Simulation summary

r2SCAN+rVV10 run on a free-standing (100) film of 6 cation layers cut from rutile (P42/mnm) GeO2, 2×2 cell, with 3 H2O taken up on each face per 51 Å² cell (remark: not checked against measurements) finished: σ_surf along the 5.75 Å cell vector (tension-positive convention) = 3.88 N/m, surface stress perpendicular to the 5.75 Å cell edge (tensile positive) = -0.45 N/m, absolute shear surface stress along the 5.75 Å lattice vector = 0.00 N/m